Simulation summary

AlSiCN (11$\bar{2}$0) [P3m1, no. 156] by r2SCAN+rVV10 -> surface energy 2.87 J/m²
NdFe2Ge2 [I4/mmm], (105) surface by r²SCAN -> surface energy 1.37 J/m²